Calculated properties

cubic nickel diantimonide [Pa3̄] was studied in PBEsol, where its formation energy equals -0.21 eV per atom. As measured, NiSb2 (ε, Pnnm) has a formation enthalpy of -74.1 kJ/mol.

The neutral sodium self-interstitial in tetragonal sodium zinc antimonide [P4/nmm] (under -1.5% of biaxial strain in the (001) plane, 24-atom cell) was studied in LDA, where its density of states within about 0.4 eV of the Fermi level equals 0.164 states/eV per atom.